La₂Pt₂In (Cmmm) by DFT-r2SCAN => average Bader charge of La 1.52 e, average Bader charge of Pt -1.27 e, average Bader charge of In -0.49 e
Gd₃TaO₇ (Pnma) by DFT-r2SCAN => calculated logarithmic volume derivative of the minimum direct bandgap 0.80 eV, d(log moment)/d(log volume) 0.02, inverse volume compressibility 129 GPa
C₄H₁₄N₂O₁₀S₂V (P1̄) by r²SCAN+U+rVV10 => hole effective mass along a 4.0 mₑ
NpMn₂ (Fd3̄m) by DFT-r2SCAN => neptunium 6d occupation number per atom 3.0, DOS-weighted average of E − E_F over occupied Np 6d states -2.21 eV, neptunium 5f occupation number per atom 4.2, DOS-weighted average of E − E_F over occupied Np 5f states -0.77 eV, manganese 3d occupation number per atom 5.7, DOS-weighted average of E − E_F over occupied Mn 3d states -2.29 eV
ordered Mg₀.₆₂₅Zn₀.₃₇₅ (I4/mcm) by DFT-r2SCAN => Zn 3d partial density of states at the Fermi level per eV per Zn atom 0.005
EuCo2(AsO4)2 (R-3) by DFT-HSE06 => calculated minimum direct band gap 2.16 eV
NaPrTiO₄ (P4/nmm) by DFT-r2SCAN => modulus of rigidity (G) 57.1 GPa, Young's modulus 149 GPa, Poisson ratio 0.30, density ρ 5.02 g/cm^3, inverse volume compressibility 125 GPa, A_U 0.51
SrThP2 (R-3m) by r²SCAN+rVV10 => electron effective mass m_n* (density of states) 0.85 mₑ, effective conduction band density of states (300 K) 1.9e+19 per cm³, energy difference between the first and second conduction bands 1.93 eV, hole effective mass 0.61 mₑ, density of states effective mass of holes 1.0 mₑ, 300 K effective density of valence-band states N_V 2.6e+19 per cm³